DD-PBE0 on HSE06 geometries run on AlN, carbon-magnesium pair (CN–MgAl), charge 0, spin 1, about Cs symmetry, nucleus: Al with 3 N at 1.85 to 1.88 Å and 1 C at 2.01 Å, 2.01 Å from the atom with the most spin, mean of 2 alike (remark: the ground state is unsure) finished: e²qQ/h of ²⁷Al = 9.50 MHz, net spin within the atom's Voronoi cell = 0.060 electrons
binary-encounter-Bethe (BEB) theory on G0W0 levels//ωB97X-D3(BJ) run on gaseous YCl2(OiPr), name: dichloro(isopropoxo)yttrium (remark: not checked against measurements) finished: electron-impact ionization rate constant (Maxwellian EEDF, Te = 2 eV) = 4.5e-16 m³/s, electron-impact ionization rate constant (Maxwellian EEDF, Te = 3 eV) = 4.2e-15 m³/s, electron-impact ionization rate constant (Maxwellian EEDF, Te = 5 eV) = 2.9e-14 m³/s, electron-impact ionization rate constant (Maxwellian EEDF, Te = 10 eV) = 1.5e-13 m³/s
PBE0-D3(BJ)//ωB97X-D3(BJ) run on gaseous VCl3(NHtBu), name: (tert-butylamido)trichlorovanadium (remark: not checked against measurements) finished: EA_v = 2.43 eV, electron affinity E(optimized neutral) − E(optimized anion) = 2.95 eV, vertical electron detachment energy of the anion = 3.36 eV
DFT (r2SCAN) run on a-GaZnO (Ga:Zn = 1:2), O atom (bonded to 2 Ga and 1 Zn; 2.67 Å from the defect) at an O vacancy with one H 3.8 Å away (charge -1; as H on metal; the missing O was bonded to 2 Ga and 1 Zn; the metals nearest to the vacant site are Zn at 1.7 Å, Ga at 1.8 Å, Zn at 2.1 Å, Zn at 2.4 Å and Zn at 2.8 Å) (remark: such values missed their lab check; a learned potential made the glass; metals trap two of the electrons, and in HSE06 such forms are almost never as stable as charge +1) finished: ¹⁷O quadrupolar coupling constant C_Q = 4.13 MHz, quadrupole asymmetry parameter η = 0.42
HSE06 on r2SCAN geometries run on amorphous indium gallium zinc oxide with an atomic ratio of In:Ga:Zn = 4:1:1, O atom (bonded to 2 In and 1 Zn; 3.80 Å from the defect) at an O vacancy holding two H (charge +2; as one H on metal and a hydroxyl; the missing O was bonded to 4 In; nearest metals In at 2.1 Å, In at 2.3 Å, In at 2.5 Å, In at 2.6 Å and Ga at 3.3 Å) (remark: such values missed their lab check; a learned potential made the glass) finished: ¹⁷O quadrupolar coupling constant C_Q = 4.10 MHz
DFT (r2SCAN) run on amorphous In-Zn oxide (In:Zn = 2:1), In atom (bonded to 6 O at 2.04 to 2.39 Å), defect-free, quenched sample 3 (remark: such values missed their lab check, which had only other elements; a learned potential made the glass) finished: ¹¹⁵In quadrupolar coupling constant C_Q = -227 MHz, quadrupole asymmetry parameter η = 0.79
a mean-field microkinetic model on r2SCAN+rVV10//rev-vdW-DF2 (worse than guessing on published processes) run on thermal ALD of Mo5Si3 on Si-terminated Mo5Si3(110) from MoOCl4, then SiHCl3, then H2, doses: 10 Pa for 2 s then 100 Pa for 10 s then 100 Pa for 10 s, with 5 s purges (remark: this model missed its lab check; some by-products' volatility is assumed; saturation is unsure, as dense layers rebuild the surface; no growth of Mo5Si3, with solid SiO2 favoured; that may be false, as this functional puts deposition too far uphill) finished: net Mo deposition per ALD cycle at 100 °C = 0.00 atoms/nm², net Si deposition per ALD cycle at 100 °C = 0.00 atoms/nm², net Mo deposition per ALD cycle at 200 °C = 0.00 atoms/nm², net Si deposition per ALD cycle at 200 °C = 0.00 atoms/nm², net Mo deposition per ALD cycle at 300 °C = 0.00 atoms/nm², net Si deposition per ALD cycle at 300 °C = 0.00 atoms/nm²
DFT (r2SCAN) run on cubic Y2O3, chlorine atom occupying an oxygen lattice site (ClO), net spin moment: 1 μB for charge 0, 2 μB for charge -1 finished: mass-weighted structural difference ΔQ = (Σ mi ΔR_i²)^½ between charge states 0 and -1 = 2.77 amu^½ Å, maximum displacement of any atom between the q = 0 and q = -1 geometries = 0.15 angstrom